First-principles data

rock-salt neptunium monotelluride was studied in OFR2 (remark: doubtful: it includes the strain energy of another functional's geometry), where its heat of formation equals -0.56 eV atom⁻¹.
Within AM05, AlGa2Si3P3 (Cm) (remark: doubtful: it includes the strain energy of another functional's geometry) is found to have a heat of formation of -0.27 eV atom⁻¹.
Within hybrid DFT (HSE06), Cs4Na4Tl4Bi3Sb (R3m) is found to have a heat of formation of -0.33 eV atom⁻¹.
YIn5O9 (Cm) was studied in DFT (PBEsol), where its heat of formation equals -1.94 eV atom⁻¹.
Within DFT (PBEsol), TiNbAu (P4/nmm) is found to have a heat of formation of -0.32 eV atom⁻¹.
LiInSi2O6 pyroxene was studied in hybrid DFT (HSE06), where its heat of formation equals -2.52 eV atom⁻¹.
BaMgInGa3 (P3m1) was studied in DFT (LDA) (remark: doubtful: it includes the strain energy of another functional's geometry), where its heat of formation equals -0.36 eV atom⁻¹.
Mn6In3GaAl2 (Cm) was studied in MACE-MPA-0 (machine-learned potential) (remark: doubtful: it relaxed to a cell whose proportions differ from the given one's by over 8%), where its heat of formation equals 0.02 eV atom⁻¹.
Cs2VF4 (I4/mmm) was studied in r2SCAN+D3(BJ)-ATM (remark: not the ground state), where its heat of formation equals -3.06 eV atom⁻¹.
A two-dimensional crystal of Hf4SnSe9Te (Cm) (1-layer-thick film) was studied in r2SCAN+D3(BJ), where its heat of formation equals -1.17 eV atom⁻¹.
MoRu3Si2 (P4/mmm) was studied in DFT (PBEsol), where its heat of formation equals -0.51 eV atom⁻¹.
Ru12Al2Ga (I4/m) was studied in DFT (LDA) (remark: doubtful: it includes the strain energy of another functional's geometry), where its heat of formation equals -0.02 eV atom⁻¹.
Hf3PtAl3Ge2 (P-62m) was studied in SG4 (remark: doubtful: it includes the strain energy of another functional's geometry), where its heat of formation equals -0.71 eV atom⁻¹.
Y2Ag2Ga3 (C2/m) was studied in PET-MAD-S 1.6 (machine-learned potential), where its heat of formation equals -0.51 eV atom⁻¹.
Within BEEF-vdW, La4H8BrCl3 (Pm) is found to have a heat of formation of -1.24 eV atom⁻¹.
Within MS0, Ti2Pt2InSb (I-42d) is found to have a heat of formation of -0.93 eV atom⁻¹.
Zr2PbC MAX phase was studied in DFT (r2SCAN), where its heat of formation equals -0.83 eV atom⁻¹.
YGa5Al (P4/mmm) was studied in DFT (r2SCAN), where its heat of formation equals -0.25 eV atom⁻¹.
Au2Sn (I4/mmm) was studied in PET-OMAD-S (machine-learned potential), where its heat of formation equals -0.10 eV atom⁻¹.
Within PET-OMat-S (machine-learned potential), Zr5Te3S (Cm) is found to have a heat of formation of -0.96 eV atom⁻¹.
Cu2SnSeTe2 (Cmc21) was studied in DFT (r2SCAN), where its heat of formation equals -0.21 eV atom⁻¹.
Within WC, CrB-type ScGa (remark: doubtful: it includes the strain energy of another functional's geometry) is found to have a heat of formation of -0.63 eV atom⁻¹.
BeHg4Se5 (I-4) was studied in hybrid DFT (HSE06), where its heat of formation equals -0.41 eV atom⁻¹.
LuPtAl (Pnma) was studied in rMS-RPBEl (remark: doubtful: it includes the strain energy of another functional's geometry), where its heat of formation equals -1.18 eV atom⁻¹.